CdCs (space group No. 166)
functional: r²SCAN+rVV10
D_calc: 3.63 g/cm^3
crystal binding energy relative to isolated atoms: 1.08 eV/atom
density of states at the Fermi energy: 0.728 per eV per atom

SmPdAu2 (space group I4/mmm)
functional: DFT-r2SCAN
atomic volume: 19.4 Å³/atom

H|Si5|H at +1.5% strain with 8×10¹² holes per cm²
functional: LDA (charged gate)
Stark shift of the band gap: -47 meV

Si: silicon with 1 As and 1 B added, and 1 Si removed, in charge state −1, structure e645d1
functional: PBEsol
net change in energy since the start: -0.85 eV